Calculated properties

Q: What does PBEsol on HSE06 geometries give for the vacancy–H complex (V_Ga–H_i) in monoclinic Ga2O3 (charge -1, spin 1/2, on the Ga site with 4 O at a mean 1.84 Å, about Cs symmetry, nucleus: Ga with 6 O at 1.95 to 2.05 Å, part of the defect, 3.66 Å from the atom with the most spin) (remark: the isotropic part lacks core polarization)?
A: The isotropic hf interaction constant a of ⁶⁹Ga is -10.8 MHz and the dipolar hyperfine coupling T(⁶⁹Ga) (A∥ = A_iso + 2T) is 0.38 MHz.

Q: What does ωB97M-V/SMD//B3LYP-D4 give for the aqueous cleavage of the Si-O bond of Si(OH)3-OHf(OH)3 (a cluster model of a silicate of Hf) by HF with H3O⁺ (3 further explicit waters, etchant at 1 mol/L, its parts already together, associative path) (remark: this method missed its lab check; a structure keeps a stray imaginary mode; includes the metal's uptake of water; the metal may hold too few waters; forms with a further bridge, which can be much lower, were left out)?
A: The ΔG at 25 °C from the separated reactants to the first transition state (Si–F bond formation with hydrogen transfer) is -55.6 kJ mol⁻¹.

Task: estimate the DD-r2SCAN result for a vanadium-on-Ga substitution in InGaZnO4 [P2/m, no. 10] (with its cations ordered, net spin 1 μB at charge +1 and 2 μB at charge 0).
Answer: (+/0) defect level above the top of the valence band 2.82 eV and (+/0) defect level below the bottom of the conduction band 1.26 eV

Task: estimate the PBE0-D3(BJ)//ωB97X-D3(BJ) result for dissociative electron attachment to gas-phase FeF producing Fe⁻ and F (remark: not checked against measurements; a ground state's spin is unsure).
Answer: thermochemical threshold E_th(0 K) 4.53 eV

Task: estimate the HISS result for a stack of SiO2 on the polar faces of 4H-SiC (model 3) (interface 2, the C face, (000-1), of 4H-SiC against SiO2) (remark: one small model of the interface; the same calculation in HSE06 missed its lab check).
Answer: valence band offset (VBM of 4H-SiC less that of amorphous SiO2) 2.99 eV and conduction band offset (CBM of amorphous SiO2 less that of 4H-SiC) 1.87 eV

Q: What does HSE06 on r2SCAN geometries give for an H atom (of a hydroxyl; nearest O at 0.977 and 1.91 Å; its O has Zn at 2.00 Å (which has 4 O), Zn at 2.17 Å (4 O), In at 2.33 Å (4 O)) at interstitial H (charge -1; as a hydroxyl; nearest metals Zn at 2.4 Å, Zn at 2.5 Å, Zn at 2.6 Å, Zn at 2.6 Å and Zn at 2.7 Å) in amorphous In-Zn oxide (In:Zn = 1:3) (remark: such values missed their lab check, which had only other elements; a learned potential made the glass; it may ionize in a larger cell; metals trap two of the electrons, and in HSE06 such forms are almost never as stable as charge +1)?
A: The NQCC C_Q for ²H is 0.260 MHz and the electric-field-gradient (EFG) asymmetry η is 0.02.

Q: What does ωB97M-V//r2SCAN+rVV10 give for the reaction O-H* + HfCp(NMe2)3 → O-Hf(NMe2)3* + CpH (HfCp(NMe2)3 = (cyclopentadienyl)tris(dimethylamido)hafnium) on amorphous Si2N2O surface terminated with 1.7 NH2, 3.4 OH and 3.4 NH groups per nm² (1.18 nm² cell) (remark: r2SCAN+rVV10 missed its lab check on barriers; its edge-sharing tetrahedra may be unusually reactive; one patch of a glass that a learned potential made; the slab has a lower form)?
A: The activation energy E_a referenced to the adsorbed state is 1.11 eV and the apparent activation energy relative to the separated reactants is 0.08 eV.

Q: What does r2SCAN molecular dynamics give for one impact of a neutral 35 eV Ar atom on fluorinated (-111) facet of m-HfO2 carrying 18.3 F per nm² (incident along the normal, on a line that passes 1.14 Å from F 1.0 Å above the top and 1.30 Å from Hf 0.5 Å below the top, slab at 0 K, depths below the host's highest atom, negative above it) (remark: one trajectory, not a mean)?
A: The nearest-neighbor distance d_NN of the projectile at 29 fs is 1.98 angstrom, the nearest-neighbor distance d_NN of the projectile at 39.8 fs is 2.01 angstrom, the nearest-neighbor distance d_NN of the projectile at 78.3 fs is 2.33 angstrom, the nearest-neighbor distance d_NN of the projectile at 107.6 fs is 2.49 angstrom, the nearest-neighbor distance d_NN of the projectile at 121.3 fs is 2.88 angstrom and the nearest-neighbor distance d_NN of the projectile at 148.2 fs is 3.53 angstrom.

Q: What does PBE0-D3(BJ)//ωB97X-D3(BJ) give for the gas-phase ion-pair formation e⁻ + VO(OiPr)3 → VO(OiPr)2⁻ + OiPr⁺ (rearranged) + e⁻ (remark: not checked against measurements)?
A: The thermochemical threshold E_th(0 K) is 7.99 eV.

Task: estimate the PBEsol + non-self-consistent spin-orbit coupling on rescaled r2SCAN geometries result for a free-standing 1.16 nm thick (100) film of Nb [Im-3m] (7 atomic layers, 300 K, current along [001]) (remark: not checked against measurements).
Answer: width-normalized ballistic conductance 17.4 G₀/nm, ballistic conductance per unit cross-sectional area 1.17 ×10¹⁵ S/m², ballistic conductance per unit area relative to bulk 0.593 and (σ/τ)/(σ/τ)_bulk at equal constant τ 0.451

Q: What does HSE06 give for migration of the Li interstitial in 4H-SiC (path: the lowest for long-range travel within one plane, charge +1) (remark: not checked against measurements)?
A: The barrier height for migration is 2.01 eV.

Q: What does r2SCAN + spin-orbit coupling + a Boltzmann size-effect model give for B20 RhSi (averaged over orientations, single crystal with fully diffuse surfaces) (remark: not checked against measurements; its bulk resistivity comes from a calculation that missed its lab check; leaves out conduction by topological surface states)?
A: The ρ_film (5 nm, 295 K) is 145 μΩ-cm, the ρ_film (10 nm, 295 K) is 107 μΩ-cm, the ρ_film (20 nm, 295 K) is 86.5 μΩ-cm and the ρ_film (50 nm, 295 K) is 73.1 μΩ-cm.